Computed values

formula	method	remark	thermodynamic energy threshold E_thr at 0 K [eV]
gas-phase ion-pair formation e⁻ + SbH2(OtBu) → SbH(OtBu)⁺ + H⁻ + e⁻	CCSD(T)//ωB97X-D3(BJ)	not checked against measurements	9.35